Simulation summary

According to HSE06, half-Heusler yttrium platinum antimonide has a formation energy of -1.43 eV atom⁻¹.

According to r2SCAN+rVV10, averaged at 300 K, rubidium dichloroiodide (Pa-3) has an avg. mh* of 3.98 mₑ.